Calculated properties

When the SnS-type phase of monolayer SnS (biaxial strain ε = -4%, relaxation started from a polar configuration) is calculated with r²SCAN+rVV10 (remark: not checked against measurements), the shortest Sn-S distance (Sn with 5 neighbors) is 2.58 Å and the longest Sn-S distance (Sn with 5 neighbors) is 3.11 Å.